Crystal & System & Theory & Remark & Result \\
\hline
CN adsorbed on Si-terminated TiSi(210) (axes b < c < a) & - & rev-vdW-DF2 & this method missed its lab check & formation energy (against CH4(g), NH3(g) and H2(g)) 1.91 eV \\
Σ9 (110) twist grain boundary in bcc Ta & - & r2SCAN + Landauer transport & this method missed its lab check; may include another fault beside the boundary & specific resistance 1.03 fΩ m²; mean electron reflection probability 63.7 %; Landauer conductance per area 0.6209 ×10¹⁵ S/m² \\
Ga₂O₃ in the amorphous state & O atom (bonded to 3 Ga; 3.52 Å from the defect) at interstitial H (charge +1; as a hydroxyl; nearest metals Ga at 2.4 Å, Ga at 2.5 Å, Ga at 2.7 Å, Ga at 3.1 Å and Ga at 3.3 Å) & r2SCAN & not checked against measurements; a learned potential made the glass; includes a lasting rearrangement of the glass; without the cell's charged background, about 0.2 eV higher per unit of positive charge; with the core hole its sign may differ & initial-state O 1s binding-energy shift (relative to its element's mean in the defect-free film) -0.63 eV; initial-state O 1s binding-energy shift (relative to the same atom without the defect) -0.04 eV \\
amorphous In-Ga-Zn-O (In:Ga:Zn = 4:2:3) & O atom (bonded to 4 In; 2.66 Å from the defect) at interstitial H (charge -1; as H on metal; nearest metals Zn at 1.6 Å, In at 1.9 Å, In at 2.4 Å, In at 3.1 Å and In at 3.2 Å) & HSE06 on r2SCAN geometries & such values missed their lab check; a learned potential made the glass; usually not the lowest form at this charge; includes a lasting rearrangement of the glass & quadrupole coupling C_Q of ¹⁷O -3.87 MHz \\
unsupported 6-cation-layer Hf₀.₅Zr₀.₅O₂ (001) slab cleaved from the tetragonal P42/nmc phase & Miller indices referred to a 3.6 × 3.6 × 5.2 Å cell, alternating Hf and Zr planes, 1 H₂O adsorbed per 26 Å² cell on each surface & PBEsol on r2SCAN+rVV10 geometries & not checked against measurements & energy of the crystal that it was cut from relative to the bulk monoclinic (P21/c) phase 106.7 meV per cation \\
GeCl4 adsorbed on bare cubic TaN(100), distorted & coverage 0.65 per nm², reacted: split into GeCl2 (on Ta) and 2 × Cl (on Ta), 2 Ge-Cl bonds opened & r2SCAN+rVV10 & this method missed its lab check; the thin slab distorts; the surface is metastable, as it has a lower form; other products may be lower & reactive adsorption energy from the gas (negative if exothermic) -6.59 eV \\
gaseous (3-aminopropyl)triethoxysilane (APTES) & C atom (bonded to 2 H and 2 C), free gas-phase molecule & HSE06 ΔSCF on r2SCAN+rVV10 geometries & - & core-level C 1s binding energy (from the vacuum level, calibrated to one measured line) 290.22 eV; core-level C 1s binding-energy shift (relative to C bonded to 4 H in gaseous CH4) -0.62 eV \\
the gas-phase dissociative electron attachment e⁻ + TiCl3(OSiH3) → TiCl3 + SiH3O⁻ & - & CCSD(T)//ωB97X-D3(BJ) & not checked against measurements; some of this molecule's thresholds have a large triples correction & thermochemical threshold energy at 0 K 1.71 eV \\